First-principles data

A Ta atom (bonded to 6 N at 2.15 to 2.27 Å and 1 Ta at 2.85 Å; 4.3 Å into the electrode from the electrode's outer plane) in a stack of TaN(001)/a-HfO2/TaN(001) stack was studied in r2SCAN ΔSCF (remark: atoms' shifts narrowly missed their lab check; one small model of the interface), where its ΔEB(Ta 4f) relative to TaF5 vapor (solid referred to the Fermi level, vapor to the vacuum level) equals -11.82 eV and its Ta 4f core-level shift (CLS) with respect to the mean line inside the electrode equals -0.06 eV.